Calculated properties

| Formula | System | Functional | Remark | Charge state with the lowest formation energy at every Fermi level in the Si0.5Ge0.5 gap [e] |
|---|---|---|---|---|
| an O vacancy near the interface of SiO2 on Si0.5Ge0.5(001) strained to Si | 1.8 Å into the amorphous SiO2 from interface 1, at a site bonded to 2 Si | HISS | one site in one model; shallow levels aren't counted | 0.00 |